{"formula": "bare Cu(100)", "case": "ordered monolayer of the thiol C2H6S (R-SH → RS* + ½ H2, R = ethyl), 5.26 molecules per nm², 2 per cell", "xc": "rev-vdW-DF2", "remark": "not checked against measurements; without the metal adatoms that real thiolates bind", "reaction energy per molecule (from the uncoated surface and the gas, negative if favourable) [eV]": -1.50, "reaction energy per area (from the uncoated surface and the gas, negative if favourable) [eV/nm²]": -7.9}
{"formula": "hydroxylated α-Al₂O₃(0001) surface with 15.3 bridging OH groups per nm²", "case": "ordered monolayer of the aminosilane C22H49NSi (O-H* + R-SiMe2(NMe2) → O-SiMe2R* + HNMe2, R = octadecyl), 2.04 molecules per nm², 2 per cell", "xc": "rev-vdW-DF2", "remark": "not checked against measurements", "reaction energy per molecule (from the uncoated surface and the gas, negative if favourable) [eV]": -1.54, "reaction energy per area (from the uncoated surface and the gas, negative if favourable) [eV/nm²]": -3.1}